DFT results

MnIrPdAl (I4̄m2, #119)
functional: DFT-r2SCAN
theoretical band gap with SOC: 0.00 eV

Ce₂PbH₂ (I4/mmm, #139)
functional: DFT-r2SCAN
theoretical band gap with SOC: 0.00 eV

Tl₂PbNiO₆ (C2, #5)
functional: r2SCAN+U
theoretical band gap with SOC: 0.00 eV

AuInAs₂ (P2/m, #10)
functional: DFT-HSE06
theoretical band gap with SOC: 0.00 eV

CoPdSb₂ (P3̄m1, #164)
functional: DFT-r2SCAN
theoretical band gap with SOC: 0.00 eV

Co₃CuSb₁₂ (R3̄, #148)
functional: DFT-HSE06
theoretical band gap with SOC: 0.00 eV

Tl₂Cu₃(AsF₆)F₆ (R3̄m, #166)
functional: r2SCAN+U+rVV10
theoretical band gap with SOC: 0.00 eV

Na₄SmTm₃Te₈ (R3̄m, #166)
functional: DFT-HSE06
remark: 4f levels left out
theoretical band gap with SOC: 1.47 eV

Zr₂TiAuN (P4/mmm, #123)
functional: DFT-r2SCAN
theoretical band gap with SOC: 0.00 eV

RaLaCl4 (C2/c)
functional: DFT-HSE06
theoretical band gap with SOC: 0.00 eV

CaLa₃Bi₂ (P4̄m2, #115)
functional: r2SCAN+rVV10
theoretical band gap with SOC: 0.00 eV

BaPdZrTe3 (P21/m)
functional: DFT-HSE06
theoretical band gap with SOC: 0.00 eV